Calculated properties

1. AlB2-type VB2 in P6/mmm, No. 191, [0001], [11-20] shear strain component = +4.5%: DFT (PBEsol) mean NN distance 1.892 Å, shortest bond length from V to its first coordination sphere 2.235 Å, maximum first-shell bond length around vanadium 2.323 Å
2. gamma-VH2 in Fm-3m, No. 225, -1.5% (001) biaxial strain, out-of-plane dimension fixed: DFT (r2SCAN) phonon-limited in-plane resistivity ρab at 300 K 13.49 micro-ohm cm, phonon-limited electrical resistivity ρc at 300 K 12.23 micro-ohm cm, electron-phonon coupling constant λ 0.346, mean free path of electrons at 300 K 5.459 nm